Calculated properties

With LAK on r²SCAN geometries, we obtain for an O atom (bonded to 2 In and 2 Zn; 2.70 Å from the defect) at interstitial H (charge -1; as H on metal; nearest metals In at 1.7 Å, Zn at 2.4 Å, Zn at 2.4 Å, Zn at 2.5 Å and In at 2.8 Å) in a-In–Ga–Zn–O with cation ratio In:Ga:Zn = 3:1:2 (remark: such values missed their lab check; a learned potential made the glass; usually not the lowest form at this charge) an electric quadrupole coupling constant C_Q of the O-17 nucleus of -2.25 MHz.